First-principles data

PBEsol predicts that La$_{2}$FeZnO$_{6}$ (R-3, #148) (pressurized to 20 GPa) (remark: without LO-TO splitting) has a top optical phonon of 793 cm⁻¹.

PET-MAD-S 1.6 (machine-learned potential) predicts that CaHe$_{2}$HfF$_{6}$ (Fm-3m, #225) (remark: without LO-TO splitting) has a top optical phonon of 606 cm⁻¹.